tetragonal barium platinum oxide Ba<sub>3</sub>PtO<sub>4</sub> (I4/mmm), +0.5% equibiaxial strain in (001) | BEEF-vdW | wavenumber of the lowest-lying optical phonon at the Brillouin zone centre (negative if imaginary) 30.16 cm-1
tetragonal Ca<sub>4</sub>AsSbO (I4mm), +0.8% equibiaxial strain in (100) | DFT (LDA) | wavenumber of the lowest-lying optical phonon at the Brillouin zone centre (negative if imaginary) 89.04 cm-1
orthorhombic RbCN (Pmmn) | vdW-DF-cx | wavenumber of the lowest-lying optical phonon at the Brillouin zone centre (negative if imaginary) 38.99 cm-1
Sr2LaCu (P4mm) | DFT-PBEsol | wavenumber of the lowest-lying optical phonon at the Brillouin zone centre (negative if imaginary) 51.55 cm-1 | phonon-induced electrical resistivity parallel to the basal plane at 300 K 131.2 μΩ·cm | c-axis resistivity due to electron-phonon scattering at 300 K 155.9 μΩ·cm | electron-phonon mass enhancement parameter λ 0.765 | average distance an electron travels between collisions at 300 K 1.593 nm